formula & symmetry & system & functional & remark & result \\
\hline
Cl substituting for Ti at the coincidence interface of C54 TiSi2(001) with Si-terminated 3C-SiC(111) & - & one solute atom per 0.59 nm², matched at 3:7 surface cells, rotated by 10.7°, SiC strained by 1.6% and 1%, with a the shortest axis and c the longest & RPBE & not checked against measurements; an idealized interface, with no sites tried inside the SiC; the two sides sheared, so it depends on the coverage; the solute relaxes over 1 Å off that site & solute binding energy at the most stable site relative to a substitutional site in bulk TiSi2, negative if bound -3.39 eV \\
isolated slab with 5 metal-atom layers built from bulk ferroelectric Pca21 HfO2 in the (111) orientation & - & c-axis polarization, 6 H2O added to each side of the slab, in-plane cell area 45 Å² & r2SCAN+rVV10 & not checked against measurements; some molecules are loosely bound and turn easily; sensitive to the arrangement of H; the k-mesh can miss a band edge & Eea relative to the bulk conduction-band edge (positively polarised face) -0.06 eV; depth of the bulk conduction band minimum below the vacuum level of the negative polar face 2.98 eV \\
gas-phase dissociative ionization e⁻ + Mo(NMe2) → Mo + NMe2⁺ + 2 e⁻ & - & - & r2SCAN-D4//ωB97X-D3(BJ) & not checked against measurements; a ground state's spin is unsure; the ion is taken intact, though it has a lower isomer & minimum energy thermochemically required for the reaction at 0 K 10.68 eV \\
*CH2N → *HCN + *H over Ru(10-15) & - & - & optB88-vdW//rev-vdW-DF2 & not checked against measurements & energy change of the surface reaction, each species adsorbed on its own -0.46 eV \\
amorphous SiO2 surface bearing 4.1 OH per square nanometer & - & etch step (*O)2SiF2 + PF3(g) → (*O)SiF3 + *OPF2 (PF3 breaking the Si-O back bond; once the site has reacted with 1 HF), Si site with initial bond lengths Si-F 1.57, 1.58 Å and Si-O 1.60, 1.61 Å, breaking the 1.61 Å bond, 1.45 nm² cell & r2SCAN+rVV10 & one patch of a glass that a learned potential made; one site of one small amorphous model; the surface is metastable, as it has a lower form & length of the new silicon–fluorine bond in the reaction product 1.57 Å; length of the new oxygen–phosphorus bond in the reaction product 1.62 Å \\
amorphous oxide with a metal composition of In:Ga:Zn = 1:2:1 & - & O atom (bonded to 1 In and 2 Ga; 2.83 Å from the defect) at an O vacancy holding one H (charge +1; as H on metal; the missing O was bonded to 1 In, 2 Ga and 1 Zn; nearest metals Ga at 1.8 Å, In at 2.0 Å, Ga at 2.5 Å, Zn at 2.6 Å and Ga at 3.7 Å) & r2SCAN meta-GGA & not checked against measurements; a learned potential made the glass; without the cell's charged background, about 0.2 eV higher per unit of positive charge; with the core hole its sign may differ & initial-state O 1s core-level shift (CLS) from the mean O binding energy in the defect-free film -0.23 eV; initial-state contribution to the O 1s binding energy shift, referenced to the same atom with no defect present 0.12 eV \\
gaseous Ta(SiCl3)Cl4 & - & name: tetrachloro(trichlorosilyl)tantalum & binary-encounter-Bethe (BEB) theory on Hartree-Fock orbitals with an ωB97M-V threshold & not checked against measurements; Hartree-Fock's electronic state may differ from DFT's & peak total electron-impact ionisation cross-section 26.3 Å²; electron energy at the peak of the ionisation cross section 72 eV \\
reaction Al(acac)(CH3)* → Al(CH3)* + acac* on Ni(111) & - & acac: acetylacetonate & rev-vdW-DF2 & this method puts whole depositions too far uphill & energy change of the surface reaction, each species adsorbed on its own 0.92 eV \\
*CH3NH → *CH2NH + *H on the Co/Si-terminated CoSi2(110) facet & - & - & harmonic transition-state theory on RPBE//rev-vdW-DF2 & - & 200 °C forward rate constant, log10(k/s⁻¹) 2.3; 300 °C forward rate constant, log10(k/s⁻¹) 4.0; 400 °C forward rate constant, log10(k/s⁻¹) 5.3; common logarithm of the rate constant of the back reaction in s⁻¹ per site, at 300 °C and unit coverages 7.0 \\
ZrO2 & Pca21 & interstitial Ti & HSE06 hybrid DFT & a lower state may be missing; this method missed its lab check on levels & zero-phonon line for hole capture in charge state +3 2.77 eV; structural relaxation energy after a defect of charge +3 captures a hole 1.32 eV; average phonon energy for hole capture in charge state +3 66 meV; crossing-point barrier for nonradiative multiphonon hole capture by the center in charge state +3 0.40 eV; emission maximum assuming radiative hole capture by a center of charge +3 1.45 eV; PL FWHM (300 K, hole capture, initial charge +3) 0.75 eV \\
single Ru adatom on the Cu(111) surface whose outermost layer is one-quarter Pb & - & - & RPBE & the same calculation in r2SCAN+rVV10 missed its lab check on metal adatoms; the adatom is metastable, as it's lower once it enters or rearranges the surface; functionals disagree on its spin; the added element's arrangement is assumed & energy of adsorption from the free atom (negative for stable adsorption) -3.585 eV \\
amorphous In-Ga oxide (In:Ga = 3:1) & - & O atom (bonded to 4 In; 3.08 Å from the defect) at interstitial H (charge +1; as a hydroxyl; nearest metals In at 2.6 Å, In at 2.6 Å, Ga at 2.8 Å, In at 2.8 Å and In at 3.2 Å) & r2SCAN meta-GGA & such values missed their lab check; a learned potential made the glass; includes a lasting rearrangement of the glass & C_Q (e²qQ/h) of ¹⁷O -2.26 MHz; asymmetry ηQ of the quadrupole coupling tensor 0.72 \\